First-principles data

Q: What does HSE06 give for Rb3AsSe3 (space group P2_13, cubic)?
A: The computed smallest direct gap is 2.99 eV.